1. Ga5P4As (No. 119), (100) facet, 7.8-Å-thick slab: vdW-DF3-opt2 CBM depth below vacuum 4.30 eV
2. RbICl (No. 2), (100) facet, 4.6-Å-thick slab: PBEsol CBM depth below vacuum 3.41 eV
3. SbBO3, P substituting for Sb in a sheet, 1 in 6: HISS (remark: doubtful) CBM depth below vacuum 1.86 eV
4. TaTi2O6 (No. 162), (11-20) facet, 5.0-Å-thick slab: HSE06 CBM depth below vacuum 3.96 eV
5. RbK2Cl3 (No. 71), (010) facet, 6.4-Å-thick slab: TPSS CBM depth below vacuum 0.98 eV
6. Ag2InGaSe2Te2 (No. 5), (100) facet, 6.2-Å-thick slab: PBEsol (remark: doubtful: the cells may differ in a second way, such as a distortion that only some of them made, so their differences needn't come from the stated change) CBM depth below vacuum 4.72 eV
7. AlP (No. 136), (001) facet, 15.6-Å-thick slab: PBEsol CBM depth below vacuum 3.89 eV
8. SrAg2SeTe (P3m1), (11-20) surface, 4.5 Å film: r2SCAN CBM depth below vacuum 2.87 eV